{"formula": "(0001) Mn₃Pt surface", "sg": "P6₃/mmc", "case": "7.9 Å film", "xc": "PBEsol", "remark": "doubtful", "workfunction [eV]": 5.34}
{"formula": "YSc2N3", "sg": "P-3m1", "case": "(10-10) surface, 5.6 Å film", "xc": "PW91", "remark": "doubtful", "workfunction [eV]": 3.81}
{"formula": "(100) HfTiGe₂Si₂ surface", "sg": "C2", "case": "8.8 Å film", "xc": "optB86b-vdW", "workfunction [eV]": 4.31}
{"formula": "CoNiSi4", "sg": "P4/mmm", "case": "(101) surface, 9.2 Å film", "xc": "PBEsol", "workfunction [eV]": 5.07}
{"formula": "(101̄0) C14 SrMg₂ surface", "sg": "P6₃/mmc", "case": "11.1 Å film", "xc": "PBEsol", "workfunction [eV]": 2.81}
{"formula": "(001) RuIr surface", "sg": "Pmmn", "case": "4.7 Å film", "xc": "PBE", "workfunction [eV]": 4.87}
{"formula": "PbI2", "case": "Bi substituting for Pb in a sheet, 1 in 12", "xc": "PBEsol", "workfunction [eV]": 3.95}
{"formula": "(001) Pt surface", "case": "15.9 Å film", "lab value": "Pt (Fm-3m): work function 5.3 eV (electrode metal)", "xc": "PBE", "workfunction [eV]": 5.68}
{"formula": "(110) RhAl₃ surface", "sg": "P4/mmm", "case": "10.1 Å film", "xc": "WC", "workfunction [eV]": 4.35}
{"formula": "TiWCP", "sg": "R3m", "case": "(11-20) surface, 7.8 Å film", "xc": "PBE", "workfunction [eV]": 4.04}
{"formula": "(001) Cu₃Al₂ surface", "sg": "C2/m", "case": "15.5 Å film", "xc": "r²SCAN", "workfunction [eV]": 4.45}
{"formula": "(010) TiIrSi₂ surface", "sg": "P2₁/m", "case": "6.0 Å film", "xc": "PBEsol", "workfunction [eV]": 4.72}